tetragonal Ru3WTi4 [P4/mmm] by HISS -> mean density of states in a window of roughly ±0.4 eV centred on E_F 0.362 states/eV per atom
hexagonal AlAuNb [P-6m2], neutral gold-on-niobium antisite defect (Au_Nb), 36-atom supercell by r²SCAN+D3(BJ)+SOC -> mean density of states in a window of roughly ±0.4 eV centred on E_F 0.539 states/eV per atom
tetragonal InZn2Au2 [I4/mmm], neutral zinc-on-indium antisite defect (Zn_In), 25-atom supercell by r²SCAN+SOC -> mean density of states in a window of roughly ±0.4 eV centred on E_F 0.318 states/eV per atom
Sr4Mn3ReSi4 [I-42m] by N12 -> mean density of states in a window of roughly ±0.4 eV centred on E_F 0.742 states/eV per atom, spin polarization near the Fermi level -8.83 %, max. atomic spin moment m_s 2.073 μ_B
rhombohedral Cu4Ag3Co [R3m], zinc incorporated on the copper sublattice (Zn_Cu) (next to 6 Ag and 6 Cu), doped with 6.25% zinc by DFT-r2SCAN -> mean density of states in a window of roughly ±0.4 eV centred on E_F 0.372 states/eV per atom, spin polarization near the Fermi level -32.65 %, net spin magnetization integrated over the cell 7.98 μ_B, max. atomic spin moment m_s 2.059 μ_B
Ti3AlC [C2/m] by DFT-PBEsol -> mean density of states in a window of roughly ±0.4 eV centred on E_F 0.666 states/eV per atom
L21 GaCo2Fe, beryllium incorporated on the iron sublattice (Be_Fe), 1 out of 8 by DFT-PBEsol -> mean density of states in a window of roughly ±0.4 eV centred on E_F 0.508 states/eV per atom, spin polarization near the Fermi level -2.39 %, net spin magnetization integrated over the cell 34.35 μ_B, max. atomic spin moment m_s 2.749 μ_B
monoclinic AlZnMg6 [C2/m] by DFT-r2SCAN -> mean density of states in a window of roughly ±0.4 eV centred on E_F 0.344 states/eV per atom
tetragonal Sn2IrRhBa [P4/nmm], neutral tin-on-rhodium antisite defect (Sn_Rh), 30-atom supercell by rVV10 -> mean density of states in a window of roughly ±0.4 eV centred on E_F 0.650 states/eV per atom
Co2CuSi2 [P4/mbm] by DFT-PBEsol -> mean density of states in a window of roughly ±0.4 eV centred on E_F 0.341 states/eV per atom
monoclinic Pt2TaZr3Ge4 [Cm] by r²SCAN+SOC -> mean density of states in a window of roughly ±0.4 eV centred on E_F 0.469 states/eV per atom
monoclinic WSi5C6 [P2], boron incorporated on the carbon sublattice (B_C) (next to 3 Si and 1 W), 1 out of 12 by r²SCAN+SOC -> mean density of states in a window of roughly ±0.4 eV centred on E_F 0.338 states/eV per atom
monoclinic Au5PtNi3Sc9 [Cm], closely spaced dopants by DFT-PBEsol (remark: doubtful: the cells may differ in a second way, such as a distortion that only some of them made, so their differences needn't come from the stated change) -> mean density of states in a window of roughly ±0.4 eV centred on E_F 0.729 states/eV per atom, pair interaction energy E_int (negative values indicate attraction) 0.059 eV
orthorhombic NiTaSi [Pnma] by DFT-PBEsol -> mean density of states in a window of roughly ±0.4 eV centred on E_F 0.562 states/eV per atom
TaMoCN [P-3m1], P substituting for C, 1 in 8 by MS2 -> mean density of states in a window of roughly ±0.4 eV centred on E_F 0.322 states/eV per atom
monoclinic Cr2NbSe2S4 [Cm] by rev-vdW-DF2 -> mean density of states in a window of roughly ±0.4 eV centred on E_F 0.537 states/eV per atom, spin polarization near the Fermi level 32.78 %, max. atomic spin moment m_s 2.376 μ_B, mixing energy relative to NbCr2Se6 and NbCr2S6 in the C2/m structure -3.303 meV atom⁻¹
monoclinic Al5Cu2Co2Ir [C2/m] by DFT-r2SCAN -> mean density of states in a window of roughly ±0.4 eV centred on E_F 0.448 states/eV per atom
cubic SnTi3 [Pm-3m] by DFT (LDA) -> mean density of states in a window of roughly ±0.4 eV centred on E_F 1.446 states/eV per atom
Ba2Nb5O9 [P4/mmm], Sc substituting for Ba, 1 in 4 by HSEsol -> mean density of states in a window of roughly ±0.4 eV centred on E_F 0.131 states/eV per atom
trigonal MoP [P3m1], platinum incorporated on the molybdenum sublattice (Pt_Mo), 1 out of 18 by r²SCAN+SOC -> mean density of states in a window of roughly ±0.4 eV centred on E_F 0.374 states/eV per atom
tetragonal CoTa2 [I4/mcm], iridium incorporated on the cobalt sublattice (Ir_Co), 1 out of 8 by MN15-L -> mean density of states in a window of roughly ±0.4 eV centred on E_F 0.859 states/eV per atom
tetragonal InAg5Ca [I-4m2], neutral missing calcium atom (v_Ca), 28-atom supercell by GAM -> mean density of states in a window of roughly ±0.4 eV centred on E_F 0.349 states/eV per atom
Ca5Ir3O12 [P-62m], Bi substituting for Ir, 1 in 6 by DFT-PBEsol -> mean density of states in a window of roughly ±0.4 eV centred on E_F 0.483 states/eV per atom
hexagonal ZrO [P-62m], Pt substituting for Zr (3-fold site), 16.7% Pt by HSE03+SOC -> mean density of states in a window of roughly ±0.4 eV centred on E_F 0.222 states/eV per atom
orthorhombic PtSc3C [Imma], neutral missing scandium atom (v_Sc) (13-fold site), 30-atom supercell by r²SCAN+SOC (remark: doubtful: a label or description may not fit the structure that was computed) -> mean density of states in a window of roughly ±0.4 eV centred on E_F 0.655 states/eV per atom
tetragonal ZnPd6Zr [P4/mmm] by DFT-r2SCAN -> mean density of states in a window of roughly ±0.4 eV centred on E_F 0.577 states/eV per atom
monoclinic Mo3VGe5Si3 [Pm], tin incorporated on the germanium sublattice (Sn_Ge) (site 1 of 5), 1 out of 10 by DFT-PBEsol -> mean density of states in a window of roughly ±0.4 eV centred on E_F 0.278 states/eV per atom
trigonal Cu7Pt5 [P3m1], lithium incorporated on the copper sublattice (Li_Cu) (site 6 of 7), doped with 4.76% lithium by DFT-PBEsol -> mean density of states in a window of roughly ±0.4 eV centred on E_F 0.517 states/eV per atom
Cr6AlP [Pm-3], Bi substituting for P, 1 in 4 by r²SCAN+SOC -> mean density of states in a window of roughly ±0.4 eV centred on E_F 0.699 states/eV per atom
Nb2V3Al [P63/mmc] by r²SCAN+rVV10 -> mean density of states in a window of roughly ±0.4 eV centred on E_F 1.021 states/eV per atom
tetragonal AlGaCu [P4/nmm], neutral missing gallium atom (v_Ga), 24-atom supercell by HSE03 -> mean density of states in a window of roughly ±0.4 eV centred on E_F 0.301 states/eV per atom
α-NiS, -1.5% biaxial strain in the (0001) plane by DFT-PBEsol -> mean density of states in a window of roughly ±0.4 eV centred on E_F 0.685 states/eV per atom